DFT results

Crystal  Space group  System  Method  Computed band gap [eV]
MoCo2  Fd-3m  +2.4% biaxial strain in the (001) plane, other dimensions held  PBEsol  0.00
HgMnTe₂  P4̄m2  biaxially strained by +1.5% in the (001) plane  PBE  0.57
GeSi₅N₈  R3̄m  biaxially strained by -2% in the (0001) plane  LDA  2.54
InGa4Sb5  R3m  -  revTPSS  0.00